Computed values

1. AlCl2(a) → AlCl(a) + Cl(a) on the Ru(0001) facet: optB88-vdW//rev-vdW-DF2 (remark: the same calculation in rev-vdW-DF2 missed its lab check) activation barrier from the adsorbed reactant 0.07 eV